{"formula": "BaPdO3", "sg": "P63mc", "xc": "DFT (PBEsol)", "V/N [Å^3/atom]": 14.8}
{"formula": "HfMn", "sg": "Fd-3m", "case": "Mo substituting for Hf, 1 in 12", "xc": "DFT (r2SCAN)", "remark": "doubtful", "density of electronic states g(E) within roughly 0.4 eV on either side of the Fermi level [states/eV per atom]": 0.858, "spin polarisation in the vicinity of the Fermi level [%]": 2.65, "total spin moment per cell [μB]": 6.257, "largest local magnetic moment (spin contribution) [μB]": 3.263}
{"formula": "TiNbC", "sg": "R3m", "case": "neutral Ti self-interstitial (Ti_i), 24-atom cell, from the pure elements", "xc": "DFT (r2SCAN)", "ΔEf [eV]": 4.65}
{"formula": "ScV3O6", "sg": "R3", "xc": "DFT (r2SCAN)", "heat of formation [eV/atom]": -2.95}
{"formula": "AgAl7", "sg": "Fm-3m", "case": "Sn atom occupying an Al lattice site (Sn_Al) (next to 2 Ag and 10 Al), 1 in 28", "xc": "DFT (r2SCAN)", "substitution energy E_sub [eV]": 0.88}
{"formula": "Pt5Ni4Cu(110) surface", "sg": "P4/mmm", "case": "3.8 Å film", "xc": "DFT (LDA)", "work function Φ [eV]": 5.48}
{"formula": "Y3RhGa3Sn2", "sg": "P-62m", "xc": "N12", "calculated band gap Eg [eV]": 0.00}
{"formula": "LiB6C", "sg": "Amm2", "xc": "DFT (r2SCAN)", "lattice parameter a [Å]": 4.693, "b [Å]": 8.987, "unit cell dimension c [Å]": 5.635}
{"formula": "Ru2CoAl2(001) surface", "sg": "I4/mmm", "case": "14.0 Å film", "xc": "HISS", "total magnetic moment per atom [Bohr magnetons per atom]": 0.53}
{"formula": "Pd4As(101) surface", "sg": "P-42_1c", "case": "7.6 Å film", "xc": "r²SCAN+SOC", "remark": "doubtful: it includes the strain energy of another functional's geometry", "surface formation energy [J/m^2]": 1.46}
{"formula": "HfPt2Au", "case": "(110) film, about 12 Å thick, with Cu for the outermost Au", "xc": "DFT (r2SCAN)", "density of electronic states g(E) within roughly 0.2 eV on either side of the Fermi level [states/eV per atom]": 0.350}
{"formula": "Pt3CuAl6", "sg": "P3m1", "case": "neutral B interstitial, 40-atom cell, from the pure elements", "xc": "r²SCAN+SOC", "remark": "doubtful: it includes the strain energy of another functional's geometry", "ΔEf [eV]": 2.56}
{"formula": "Au5Ag6Cu", "sg": "Immm", "case": "neutral Au vacancy (site 2 of 3), 36-atom cell", "xc": "DFT (r2SCAN)", "density of electronic states g(E) within roughly 0.4 eV on either side of the Fermi level [states/eV per atom]": 0.260}
{"formula": "PdIn", "sg": "Pm-3m", "xc": "DFT (LDA)", "density of electronic states g(E) within roughly 0.4 eV on either side of the Fermi level [states/eV per atom]": 0.347}
{"formula": "YAu2(001) surface", "sg": "I4/mmm", "case": "8.9 Å film", "xc": "hybrid DFT (HSE06)", "remark": "doubtful: it includes the strain energy of another functional's geometry", "surface formation energy [J/m^2]": 1.38}
{"formula": "AuAg2In", "sg": "I4/mmm", "xc": "hybrid DFT (HSE06)", "density of electronic states g(E) within roughly 0.4 eV on either side of the Fermi level [states/eV per atom]": 0.257}
{"formula": "HfTiAuCu(110) surface", "sg": "P4mm", "case": "9.3 Å film", "xc": "hybrid DFT (HSE06)", "remark": "doubtful: it includes the strain energy of another functional's geometry", "surface formation energy [J/m^2]": 1.80}
{"formula": "MgHgS2(010) surface", "sg": "Pmc2_1", "case": "14.0 Å film", "xc": "DFT (PBEsol)", "electron affinity χ [eV]": 4.81}
{"formula": "PtTe2", "sg": "P-3m1", "case": "Sn substituting for Te, 1 in 18", "xc": "PET-OMat-S (machine-learned potential)", "substitution energy E_sub [eV]": -0.09}
{"formula": "YSc2In2N5", "sg": "R3m", "xc": "PET-MAD-S 1.6 (machine-learned potential)", "Hill-averaged shear modulus GH [GPa]": 109.2, "E_Hill [GPa]": 272.6, "stiffness matrix element C11 [GPa]": 354.3, "stiffness matrix element C12 [GPa]": 102.6, "stiffness matrix element C13 [GPa]": 86.90, "stiffness matrix element C33 [GPa]": 359.1}
{"formula": "Sc2MnFeCGe2(010) surface", "sg": "Cm", "case": "9.2 Å film", "xc": "BLYP", "total magnetic moment per atom [Bohr magnetons per atom]": 0.26}
{"formula": "InGa3AsSb3(11-20) surface", "sg": "R3m", "case": "8.6 Å film", "xc": "HISS", "remark": "doubtful: this k-mesh is coarse for a metal", "electron affinity χ [eV]": 3.71}
{"formula": "La5Ru2", "sg": "P-1", "case": "Ir atom occupying a Ru lattice site (Ir_Ru), 1 in 8", "xc": "optB88-vdW", "density of electronic states g(E) within roughly 0.4 eV on either side of the Fermi level [states/eV per atom]": 0.961}
{"formula": "CoO", "sg": "P6_3mc", "xc": "DFT (PBEsol)", "remark": "not the ground state", "heat of formation [eV/atom]": -0.63, "measured": "CoO (Fm-3m): formation enthalpy -240.6 kJ/mol (298 K)"}